| formula | symmetry | functional | formation energy [eV per atom] |
|---|---|---|---|
| NiInGaS4 | P3m1 | r2SCAN | -0.68 |
| RbMnP | #129 | HSE06 | -0.63 |